Computed values

Calculations on an ordered monolayer of the amine C8H19N (R-NH2 → RNH2*, R = octyl) on bare TiC(100) surface (3.57 molecules per nm², 1 per cell) with BEEF-vdW on rev-vdW-DF2 geometries (remark: this kind of calculation missed its lab check; such changes were mostly too negative) yield a work-function modification Δϕ due to the coating of -1.94 eV.
Calculations on an ordered monolayer of the thiol C12H23F3S (R-SH → RS* + ½ H2, R = 12,12,12-trifluorododecyl) on bare (111)-oriented iridium surface (4.49 molecules per nm², 2 per cell) with r2SCAN+rVV10 on rev-vdW-DF2 geometries (remark: this kind of calculation missed its lab check; such changes were mostly too negative) yield a work-function modification Δϕ due to the coating of -0.26 eV.
Calculations on an ordered monolayer of the thiol C18H38S (R-SH → RS* + ½ H2, R = octadecyl) on bare NiAl(110) surface (4.33 molecules per nm², 1 per cell) with BEEF-vdW on rev-vdW-DF2 geometries (remark: this kind of calculation missed its lab check; such changes were mostly too negative) yield a work-function modification Δϕ due to the coating of -1.57 eV.
With optB88-vdW on rev-vdW-DF2 geometries, we obtain for an ordered monolayer of the phosphonic acid C12H11O3P (R-PO(OH)2 → RPO3H* + H*, R = biphenyl-4-yl, H* on a surface anion) on bare GaN(10-10) surface (3.04 molecules per nm², 1 per cell) (remark: this kind of calculation missed its lab check; such changes were mostly too negative; protons moved, so the layer isn't quite the equation's product) a coating-induced work function change Δφ from the vacuum level shift under flat-band conditions of 0.77 eV.
Calculations on an ordered monolayer of the amine C8H19N (R-NH2 → RNH2*, R = octyl) on bare hex-La2O3(0001) (4.99 molecules per nm², 2 per cell) with r2SCAN+rVV10 on rev-vdW-DF2 geometries (remark: this kind of calculation missed its lab check; such changes were mostly too negative) yield a coating-induced work function change Δφ from the vacuum level shift under flat-band conditions of -1.38 eV.
With optB88-vdW on rev-vdW-DF2 geometries, we obtain for an ordered monolayer of the alkene C8H8 (Si-H* + R-CH=CH2 → Si-CH2CH2R*, R = phenyl) on H-terminated Si(110) (one H per surface Si atom) (4.79 molecules per nm², 2 per cell) (remark: this kind of calculation missed its lab check; such changes were mostly too negative) a coating-induced work function change Δφ from the vacuum level shift under flat-band conditions of -0.57 eV.
Calculations on an ordered monolayer of the phosphonic acid C8H19O3P (R-PO(OH)2 → RPO3H* + H*, R = octyl, H* on a surface anion) on bare tetragonal SrTiO3(001), SrO-ended (2.2 molecules per nm², 2 per cell) with rev-vdW-DF2 (remark: this kind of calculation missed its lab check; such changes were mostly too negative; protons moved, so the layer isn't quite the equation's product; includes a rearrangement of the surface) yield a coating-induced work function change Δφ from the vacuum level shift under flat-band conditions of 2.06 eV.
Calculations on an ordered monolayer of the phosphonic acid C10H6F17O3P (R-PO(OH)2 → RPO3H* + ½ H2, R = 1H,1H,2H,2H-perfluorodecyl) on bare (111)-oriented aluminum surface (2.9 molecules per nm², 1 per cell) with BEEF-vdW on rev-vdW-DF2 geometries (remark: this kind of calculation missed its lab check; such changes were mostly too negative; a thicker slab binds a little more weakly) yield a work-function modification Δϕ due to the coating of -0.01 eV.
Calculations on an ordered monolayer of the phosphonic acid C7H9O3P (R-PO(OH)2 → RPO3H* + ½ H2, R = benzyl) on bare (111)-oriented nickel surface (4.81 molecules per nm², 2 per cell) with rev-vdW-DF2 (remark: this kind of calculation missed its lab check; such changes were mostly too negative) yield a work-function modification Δϕ due to the coating of -1.08 eV.
With r2SCAN+rVV10 on rev-vdW-DF2 geometries, we obtain for an ordered monolayer of the phosphonic acid C6H7O3P (R-PO(OH)2 → RPO3H* + ½ H2, R = phenyl) on bare (110)-oriented tantalum surface (3.72 molecules per nm², 2 per cell) (remark: this kind of calculation missed its lab check; such changes were mostly too negative; a ring has leant over, and binds through its carbons) a work-function modification Δϕ due to the coating of -1.14 eV.
With optB88-vdW on rev-vdW-DF2 geometries, we obtain for an ordered monolayer of the aminosilane C15H35NSi (O-H* + R-SiMe2(NMe2) → O-SiMe2R* + HNMe2, R = undecyl) on 4H-SiC(0001) surface with 1 ML OH (one per outermost Si atom) (2.04 molecules per nm², 1 per cell) (remark: this kind of calculation missed its lab check; on the hexagonally stacked one of this polytype's two terraces; such changes were mostly too negative; the uncoated slab has two close forms, which differ in work function) a coating-induced work function change Δφ from the vacuum level shift under flat-band conditions of 0.04 eV.
With BEEF-vdW on rev-vdW-DF2 geometries, we obtain for an ordered monolayer of the thiol C6H6S (R-SH → RS* + H*, R = phenyl, H* on a surface anion) on clean (001) surface of monoclinic ZrO2 (3.73 molecules per nm², 1 per cell) (remark: this kind of calculation missed its lab check; such changes were mostly too negative; the surface may rebuild to a lower form) a coating-induced work function change Δφ from the vacuum level shift under flat-band conditions of -0.96 eV.